According to DFT (r2SCAN), interstitial W in Ga7AlAs8 (F-43m) (an ordered alloy) has a Bader charge of the W atom (defect charge +2) of 0.55 e, a Bader charge of the W atom (defect charge +1) of 0.32 e and a Bader charge of the W atom (defect charge 0) of 0.22 e.

According to RPBE, diffusion of the pair of substitutional Ge and a vacancy on Ni sites along the Σ5 (310)[001] symmetric tilt grain boundary in CsCl-type NiAl (remark: not checked against measurements; a path might leave an antisite behind; a lower path may exist) has a migration barrier (along [1-30]) of 3.69 eV, a migration barrier in the easiest direction minus the bulk's of -1.40 eV and a migration barrier in the easiest direction minus the bulk's, plus the segregation energy of -3.13 eV.

According to hybrid DFT (HSE06), Si_Hf-Si_Hf in hafnium oxide (Pca21, no. 29) (charge -1, spin 1/2, about C1 symmetry, nucleus: O with 3 Hf at 2.07 to 2.12 Å, 2.85 Å from the atom with the most spin) (remark: this charge is never the stable one; the electron may be partly the host's own) has a principal ¹⁷O hyperfine value (smallest in size) of -39.4 MHz, a principal ¹⁷O hyperfine value (middle in size) of -39.5 MHz, a principal ¹⁷O hyperfine value (largest in size) of -60.3 MHz and a core-polarization part of the isotropic ¹⁷O hyperfine coupling of 4.93 MHz.

According to r2SCAN+rVV10//rev-vdW-DF2, the reaction 5 MoCl4(g) + 29/3 SiH3N(CH3)2(g) → Mo5Si3(s) + 20/3 SiHCl3(g) + 29/3 CH3NCH2(g) + 16 H2(g) (remark: this method missed its lab check, putting depositions too far uphill) has an electronic reaction energy of -0.77 eV, a reaction free energy with each gas at 1 bar (200 °C) of -12.39 eV, a reaction free energy with each gas at 1 bar (300 °C) of -14.38 eV and a reaction free energy with each gas at 1 bar (400 °C) of -16.40 eV.

At the r2SCAN+rVV10 on r2SCAN geometries level, the recoil ejection of SiH3 from the surface of H-terminated Si(110) with an additional 9.6 H per nm² (1.25 nm² cell, 0 K, initial velocity along the outward normal given to the whole SiH3 unit, which is anchored by 1 Si-Si bond and whose Si sits 2.44 Å below the top atom) (remark: the same calculation in r2SCAN missed its lab check on differences between elements' cohesive energies) shows a frozen-atom removal energy (to take neutral SiH3 far away with every atom frozen) of 3.34 eV.

At the DFT (PBEsol) level, the band of the symmetric C-H stretch of CH3 bonded to O (3 modes per cell) at the reacting site before the step O-Hf(OMe)3* + H2S → O-Hf(OMe)2(SH)* + MeOH (earlier: Hf(OMe)4 monomer binds at O-H and loses OMe as MeOH) on α-cristobalite SiO2(101) surface with 4.9 single silanol groups per nm² (in-plane cell area of 1.6 nm²) (remark: such values missed their lab check in r2SCAN+rVV10) shows a harmonic wavenumber (intensity-weighted mean) of 2913 cm-1.

At the hybrid DFT (HSE06) level, Sc_Zr-Sc_Zr in monoclinic zirconia (P21/c, no. 14) (charge -1, spin 1/2, about C1 symmetry, nucleus: Sc with 7 O at 2.06 to 2.27 Å, part of the defect, 2.15 Å from the atom with the most spin) (remark: not checked against measurements; this charge is never the stable one) shows a quadrupole coupling eQVzz/h of ⁴⁵Sc of -4.23 MHz and a field-gradient asymmetry η of 0.41.

According to LDA on r2SCAN+rVV10 geometries, a ferroelectric Pca2_1 ZrO2(111) film sandwiched between Ru(0001) electrodes under short-circuit conditions (6 cation planes thick, hcp Ru strained to fit the film, abrupt single-domain model, polarization counted from cubic fluorite, with 1/2 O added and 1/2 H added for each outermost cation at its top interface, polarized away from the top interface) (remark: the same calculation in HSE06 missed its lab check) has an electron barrier (interface that the polarization points away from) of 1.63 eV, an electron barrier (interface that the polarization points toward) of 1.58 eV, a hole barrier (interface that the polarization points away from) of 2.15 eV and a hole barrier (interface that the polarization points toward) of 2.20 eV.

At the binary-encounter-Bethe (BEB) theory on G0W0 levels//ωB97X-D3(BJ) level, gaseous RhH3 (name: rhodium trihydride) (remark: not checked against measurements) shows an electron-impact ionization rate coefficient (Maxwellian electrons, kT = 2 eV) of 4e-16 m³/s, an electron-impact ionization rate coefficient (Maxwellian electrons, kT = 3 eV) of 2.8e-15 m³/s, an electron-impact ionization rate coefficient (Maxwellian electrons, kT = 5 eV) of 1.6e-14 m³/s and an electron-impact ionization rate coefficient (Maxwellian electrons, kT = 10 eV) of 7e-14 m³/s.

At the LAK on r2SCAN geometries level, a Zn atom (bonded to 4 O; 3.47 Å from the defect) at an O vacancy holding one H (charge -1; as H on metal; the missing O was bonded to 1 In, 1 Ga and 1 Zn; nearest metals Ga at 1.5 Å, In at 1.9 Å, Zn at 2.4 Å, Ga at 3.4 Å and Ga at 3.6 Å) in a-In–Ga–Zn–O with cation ratio In:Ga:Zn = 2:1:1 (remark: such values missed their lab check; a learned potential made the glass; it may ionize in a larger cell; metals trap two of the electrons, and in HSE06 such forms are almost never as stable as charge +1) shows a quadrupole coupling C_Q of ⁶⁷Zn of -30.7 MHz.

According to DFT (r2SCAN), an O atom (bonded to 3 Ga; 3.13 Å from the defect) at an O vacancy holding two H (charge 0; as two H on metals; the missing O was bonded to 3 Ga; nearest metals Ga at 1.6 Å, Ga at 2.0 Å, Ga at 2.1 Å, Ga at 3.0 Å and Ga at 3.6 Å) in Ga2O3 with an amorphous structure (remark: such values missed their lab check; a learned potential made the glass) has a quadrupole coupling C_Q of ¹⁷O of 5.15 MHz and a field-gradient asymmetry η of 0.52.

According to binary-encounter-Bethe (BEB) theory on G0W0 levels//ωB97X-D3(BJ), gaseous CdCl (name: cadmium monochloride) (remark: not checked against measurements) has a total electron-impact ionization cross section at 70 eV of 8.58 Å², a total electron-impact ionization cross section at 100 eV of 8.28 Å², a total electron-impact ionization cross section at 200 eV of 6.64 Å², a total electron-impact ionization cross section at 500 eV of 4.01 Å² and a total electron-impact ionization cross section at 1000 eV of 2.47 Å².

At the r2SCAN ΔSCF on HSE06 geometries level, an O atom (bonded to 2 Si at 1.65 to 1.67 Å with an angle of 170°; 1.4 Å from the defect's centre; 2.5 Å into the amorphous Si4O5N2 from the interface) at an O vacancy with added F (charge 0; spin moment 1 μB; 2.1 Å into the amorphous Si4O5N2 from the interface) in a stack of Si4O5N2 on Si(001) (remark: atoms' shifts narrowly missed their lab check; one small model of the interface; the mean of any spin-split line) shows a core-level O 1s binding-energy shift (relative to the mean line inside the amorphous Si4O5N2 without the defect) of 0.33 eV.

According to ωB97M-V/SMD//B3LYP-D4, the intermediate minimum along the reaction coordinate for Ti–O scission by HF in the water-solvated TiO2 model cluster Ti(OH)3-OTi(OH)3 (3 further explicit waters, etchant at 1 mol/L, a path on which the metal first binds the new group; at this point: with the bond whole and a new group other than water on the metal) has a Ti-O Wiberg bond order (bond to the leaving group) of 0.83, an intrinsic atomic orbital charge on the central Ti of 1.52 e, an intrinsic atomic orbital charge on the leaving O of -0.75 e and a Ti-F Wiberg bond order (new bond) of 0.66.

According to DFT (r2SCAN), Ar at the Σ5 (310)[001] symmetric tilt grain boundary in fcc Cu (one solute atom per 0.81 nm²) (remark: only its sign was checked against measurements) has a Rice-Wang change in the work of separation per solute atom (negative if embrittling) (solute at its most stable site on either fracture surface) of -4.35 eV and a change in the work of separation per area (solute at its most stable site on either fracture surface) of -0.86 J/m².

According to r2SCAN on HSE06 geometries, Mn on Sn's site in rutile SnO2 (P42/mnm) (charge 0, spin 3/2, about D2h symmetry, nucleus: O with 1 Mn at 1.96 Å and 2 Sn at 2.09 Å, 1.96 Å from the atom with the most spin, mean of 2 alike) (remark: in a test radical the isotropic part was over 25% off the all-electron value) has an isotropic ¹⁷O hyperfine coupling a of 0.22 MHz and an axial ¹⁷O hyperfine coupling b (A∥ = a + 2b) of 2.48 MHz.

At the hybrid DFT (HSE06) level, tetragonal (P42/nmc) ZrO2 co-doped with 3.12 at.% Al and 3.12 at.% V (cation basis) (zero external stress, random alloy modelled by one Zr30AlVO64 SQS) (remark: not checked against measurements) shows a calculated band gap (counting any defect levels) of 4.0 eV.

At the HSE06+D3(BJ) level, H at an interstitial site near the interface between the MoS2 monolayer and its amorphous Al2O3 overlayer (0.4 Å into the monolayer MoS2 from interface 1, bonded to 1 O at charge +1, bonded to 1 S at charge -1, Fermi level at the VBM of monolayer MoS2, against H2 molecules) (remark: one site in one model; includes a wider rearrangement of the stack; not checked against measurements) shows a formation energy (charge 0) of 1.36 eV.

At the PBEsol (partly with r2SCAN force constants) + T-matrix and Boltzmann transport level, Cr on Zn's site in ZnInGaO4 (R3m) (ordered model, charge +2, 2 unpaired electrons, no free-carrier scattering, 1e20 defects/cm³) (remark: the same calculation in r2SCAN missed its lab check on dopants that give free carriers; leaves out scattering by the defect's spin or reorientation; the real, disordered material conducts heat much less well) shows a mean phonon-defect scattering rate from the mass change alone (1.5 THz) of 0.025 ns⁻¹.

According to DFT (LDA), MoSSe bilayer (SeMoS/SMoSe from the bottom) at the half-way registry between AbA BcB and AbA CaC (in-plane lattice strained +2% along both axes, site letters run upward, cations lowercase and anions uppercase) (remark: not checked against measurements) has an energy relative to AbA BcB stacking of 22.56 meV per unit cell and an interlayer spacing between the facing atomic planes of 2.951 Å.

According to LAK on r2SCAN geometries, an O atom (bonded to 2 In and 1 Ga; 3.48 Å from the defect) at an O vacancy holding one H (charge +1; as H on metal; the missing O was bonded to 4 In; nearest metals In at 2.0 Å, In at 2.2 Å, In at 2.4 Å, In at 2.6 Å and In at 3.3 Å) in amorphous In-Ga-O with In:Ga = 3:1 (remark: such values missed their lab check; a learned potential made the glass) has a quadrupole coupling C_Q of ¹⁷O of 5.10 MHz.

At the G0W0@ωB97X-D3(BJ)//ωB97X-D3(BJ) level, gaseous Cr(C6H6) (name: (benzene)chromium) (remark: not checked against measurements) shows a binding energy of occupied level 1 (counted from the highest, with levels of like energy grouped) of 5.4 eV, a binding energy of occupied level 2 (counted from the highest, with levels of like energy grouped) of 6.5 eV, a binding energy of occupied level 3 (counted from the highest, with levels of like energy grouped) of 6.6 eV, a binding energy of occupied level 4 (counted from the highest, with levels of like energy grouped) of 10.1 eV, a binding energy of occupied level 5 (counted from the highest, with levels of like energy grouped) of 10.4 eV and a binding energy of occupied level 6 (counted from the highest, with levels of like energy grouped) of 13.0 eV.

According to DFT (r2SCAN), an O vacancy near the interface of Al2O3 on As-terminated In0.5Ga0.5As(001) (1.8 Å into the amorphous Al2O3 from interface 1, the upper As-terminated (001) face of In0.5Ga0.5As against Al2O3, at a site bonded to 4 Al) (remark: one site in one model; shallow levels aren't counted) has a stable charge across the gap of In0.5Ga0.5As of 0.00 e.

According to DFT (r2SCAN), Zr on Ti's site in Ti2N (P42/mnm) has a magnetic moment of Zr of 0 μB, a relaxation volume of 6.1 Å³ and a shortest Zr-N distance of 2.16 Å.

At the PBEsol ΔSCF on r2SCAN+rVV10 geometries level, a C atom (in C9H21O3Ti; bonded to 3 H and C; one of 6 alike) of the adsorbed product of the step O-H* + Ti(OiPr)4 → O-Ti(OiPr)3* + iPrOH on hydroxylated bixbyite In2O3(111) surface with 3.4 bridging OH groups per nm² (0.56 nm⁻² coverage) (remark: its lab check passed, but had no case like this; the product may have lower forms) shows a core-level C 1s binding energy (from the vacuum level of the adsorbate-free surface, calibrated to one measured line) of 289.35 eV.

According to PBEsol + harmonic transition-state theory on rescaled r2SCAN geometries and vibrations, B migration by the interstitial mechanism in Zr (P63/mmc) (in the fastest direction, within the (001) plane) (remark: the same calculation in r2SCAN missed its lab check on diffusivities) has a log10 of the diffusivity in m²/s (100 °C) of -22.4, a log10 of the diffusivity in m²/s (400 °C) of -14.9, a log10 of the diffusivity in m²/s (800 °C) of -11.4, an activation energy of diffusion (Arrhenius slope at 400 °C) of 1.24 eV and a log10 of the diffusion prefactor D0 in m²/s (400 °C) of -5.6.

According to HSE06 on r2SCAN geometries, an O atom (bonded to 2 In and 1 Ga at 1.89 to 2.13 Å) in a-In–Ga–Zn–O with cation ratio In:Ga:Zn = 2:1:3 (no defects, quench #4) (remark: such values missed their lab check; a learned potential made the glass) has a quadrupole coupling C_Q of ¹⁷O of 1.21 MHz.

At the DFT (r2SCAN) level, an extra Be atom in porous organosilicate glass (SiCOH) with two methyl groups to three Si (charge state 0, averaged over the lowest-energy site in each cell) (remark: this method missed its lab check; the glass is a bond-switching model) shows a distance from Be to its nearest atom of 1.43 Å.

According to rev-vdW-DF2 on r2SCAN+rVV10 geometries, single Pd atom on suspended 1H-MoS2 monolayer with a nearest opposite-face pair of S vacancies at 4% biaxial tension (remark: not checked against measurements; assumes that the spin changes freely; leaving the opening costs more) has a barrier to pass through the sheet from where it lands of 1.33 eV.

According to LC-ωPBE-D3(BJ)/SMD//B3LYP-D4 with no outer waters, the aqueous conversion of [As(H2PO4)2(OH)4]⁻ (octahedral, singlet, ligand bound by 2 phosphoryl O, protonated at phosphoryl O ×4) to [AsO(HPO4)(H2PO4)(OH)]⁻ (tetrahedral, singlet, ligand bound by 2 phosphoryl O, protonated at phosphoryl O ×3) (balanced by liquid water; ligand, in any protonation state: phosphate) (remark: not checked against measurements) has a standard Gibbs energy change at 25 °C of -1.1 kJ/mol.

At the LAK on r2SCAN geometries level, an O atom (bonded to 2 In and 1 Zn; 3.15 Å from the defect) at an O vacancy holding one H (charge +1; as H on metal; the missing O was bonded to 4 In; nearest metals In at 2.0 Å, In at 2.4 Å, In at 2.4 Å, In at 2.9 Å and In at 3.4 Å) in amorphous In-Zn-O with In:Zn = 5:1 (remark: such values missed their lab check; a learned potential made the glass) shows a quadrupole coupling C_Q of ¹⁷O of 4.94 MHz.

According to r2SCAN on HSE06 geometries, Ge_Al-Ge_Al in aluminum nitride (charge -1, spin 1/2, about Cs symmetry, nucleus: Ge with 3 N at 2.02 to 2.04 Å, part of the defect, 2.81 Å from the atom with the most spin) (remark: this charge is never the stable one; the isotropic part lacks core polarization) has an isotropic ⁷³Ge hyperfine coupling a of -92.4 MHz and an axial ⁷³Ge hyperfine coupling b (A∥ = a + 2b) of -4.69 MHz.